Calculated properties

TASK run on rhombohedral CaZn2TeO6 in R3, rhombohedral finished: harmonic mean of the directional hole effective masses = 3.732 m_e
rVV10 run on monoclinic TeO3 in C2/m, monoclinic, 2D sheet, 3 layers thick (remark: doubtful) finished: harmonic mean of the directional hole effective masses = 7.251 m_e
TASK run on rhombohedral SnZrO3 in R-3, rhombohedral, 2D sheet, 2 layers thick finished: harmonic mean of the directional hole effective masses = 0.793 m_e
r²SCAN run on orthorhombic ZrCuGaSe3 in Cmcm, orthorhombic (remark: doubtful) finished: harmonic mean of the directional hole effective masses = 0.306 m_e
HLE16 run on hexagonal KCuTe in P-6m2, hexagonal (remark: doubtful) finished: harmonic mean of the directional hole effective masses = 0.398 m_e
LDA run on monoclinic YGaI4 in C2/m, monoclinic, 2D sheet, 2 layers thick finished: harmonic mean of the directional hole effective masses = 0.437 m_e
LDA run on monoclinic Be2Ge2PAs3 in C2, monoclinic finished: harmonic mean of the directional hole effective masses = 0.190 m_e
HISS run on triclinic ZnPS3 in P-1, triclinic, 2D sheet, 2 layers thick (remark: doubtful) finished: harmonic mean of the directional hole effective masses = 0.641 m_e
MGGAC run on Pb2ClF5 in I4mm finished: harmonic mean of the directional hole effective masses = 0.884 m_e
r2SCAN+D3(BJ) run on triclinic ZrTiSnS6 in P1, triclinic finished: harmonic mean of the directional hole effective masses = 0.911 m_e
r²SCAN run on orthorhombic K3NbSe2Te2 in Fmm2, orthorhombic finished: harmonic mean of the directional hole effective masses = 0.796 m_e
r²SCAN run on monoclinic MgSbSe2I in C2/m, monoclinic finished: harmonic mean of the directional hole effective masses = 0.705 m_e